{"formula": "Ca₂Hg₃Ge", "sg": "No. 166", "case": "+3% strain along [112̄0], no Poisson relaxation", "xc": "GGA-PBEsol", "electronic density of states near the Fermi level (within about 0.2 eV) [states/eV per atom]": 0.482, "energy relative to the unstrained structure [meV/atom]": 8.576, "longitudinal stress in uniaxial tension (+) or compression (−) [GPa]": 3.590}
{"formula": "AlCu", "sg": "No. 2", "xc": "r²SCAN", "electronic density of states near the Fermi level (within about 0.2 eV) [states/eV per atom]": 0.201}
{"formula": "Cu2Sb", "sg": "P4/nmm", "xc": "LAK", "electronic density of states near the Fermi level (within about 0.2 eV) [states/eV per atom]": 0.264}
{"formula": "cubic barium lead oxide", "sg": "No. 221", "xc": "GGA-PBE", "remark": "doubtful", "electronic density of states near the Fermi level (within about 0.2 eV) [states/eV per atom]": 0.147}